First-principles data

Crystal  Symmetry  Functional  Remark  Enthalpy of mixing ΔH_mix from the Pmmm end members WPt₄Pd and CrPt₄Pd [meV atom⁻¹]
CrPd₂Pt₈W  Fmmm  BLYP  doubtful: it includes the strain energy of another functional's geometry  -4.166